Computed values

crystal & symmetry & case & method & a [Å] & cell length c [Å] & avg. dopant–NN distance (4 neighbors) [Å] & atomic volume change ΔΩ/Ω0 [%] \\
\hline
CdHgTe2 & P-4m2 & Bi substituting for Cd, 1 in 8 & r2SCAN meta-GGA & 4.685 & 6.633 & 3.048 & 2.721 \\